DFT results

| formula | symmetry | case | theory | remark | result |
|---|---|---|---|---|---|
| BaTiPN | P4/nmm, #129 | - | PBEsol | - | volume 19.4 Å³/atom |
| Y₂Ge₃ | Immm, #71 | (001)-oriented surface, 4.2 Å thick | r2SCAN | - | computed band gap 0.00 eV |
| NbO | Pm-3m | H substituting for O, 1 in 12 | r2SCAN | - | density of states within about 0.4 eV of the Fermi level 0.351 states/eV per atom |
| Rb₄IrO₄ | I4/m, #87 | (100)-oriented surface, 4.1 Å thick | HSE06 | not the ground state | ionization energy 2.19 eV |
| silver tricyanomethanide | Ima2, #46 | 2D form, N = 2 layers | HISS | - | computed smallest direct gap 5.158 eV; hole mass (harmonic mean over directions) 3.966 m_e |
| KTlO₂ | R3̄m, #166 | substitutional hydrogen impurity at the oxygen site, substituted fraction x = 1/26 | BLYP | - | computed widest gap near the Fermi level 1.243 eV; computed gap between filled and empty levels 0.000 eV |
| InAl₃P₃As | Cm, #8 | (010)-oriented surface, 4.0 Å thick | r2SCAN+D3(BJ)-ATM | - | electron affinity 3.62 eV |
| Ba₃SrAu₄Sn₄ | C2/m, #12 | - | r2SCAN | - | density of states within about 0.4 eV of the Fermi level 0.760 states/eV per atom |